## BaSn3O6 (R3m)
DFT (PBEsol) results
density: 6.900 g/cm³
mean distance to the nearest neighbour: 2.174 Å
lattice constant a: 12.37 Å
lattice constant c: 3.211 Å
mean distance from the Sn site to its 6 nearest neighbours: 2.236 Å

## Na2ClBr (P4/mmm)
DFT (PBE) results
density: 2.829 g/cm³
mean distance to the nearest neighbour: 3.117 Å
lattice constant a: 3.619 Å
lattice constant c: 7.231 Å
mean distance from the Na site to its 14 nearest neighbours: 3.341 Å

## LuBiSc2O6 (P4/mmm)
DFT (LDA) results
density: 7.688 g/cm³
mean distance to the nearest neighbour: 2.123 Å
lattice constant a: 3.945 Å
lattice constant c: 7.908 Å
mean distance from the Sc site to its 6 nearest neighbours: 1.976 Å

## SrZnNF (P4/nmm)
DFT (PBEsol) results
density: 5.545 g/cm³
mean distance to the nearest neighbour: 2.268 Å
lattice constant a: 3.655 Å
lattice constant c: 8.342 Å
mean distance from the N site to its 4 nearest neighbours: 2.144 Å